Calculations on an iridium substitutional on aluminum in w-AlN (charge -2, spin 1, about C3v symmetry, nucleus: N with 3 Al at 1.84 Å and 1 Ir at 2.03 Å, 2.03 Å from the atom with the most spin) with DD-PBE0 on HSE06 geometries yield a ¹⁴N isotropic hyperfine coupling constant of 1.12 MHz, a nitrogen-14 anisotropic hyperfine parameter (A∥ − a)/2 of -2.03 MHz, a quadrupolar coupling constant CQ for nitrogen-14 of 1.40 MHz and a net spin within the atom's Voronoi cell of 0.134 electrons. With r²SCAN on HSE06 geometries, we obtain for a cadmium substitutional on gallium neighboring a boron substitutional on gallium in wurtzite GaN [P6₃mc, #186] (charge 0, spin 1/2, about C1 symmetry, nucleus: N with 1 B at 1.61 Å, 2 Ga at 2.03 to 2.04 Å and 1 Cd at 2.35 Å, with the most spin) (remark: in a test radical the isotropic part was over 25% off the all-electron value) a ¹⁴N isotropic hyperfine coupling constant of 39.7 MHz and a nitrogen-14 anisotropic hyperfine parameter (A∥ − a)/2 of 26.6 MHz.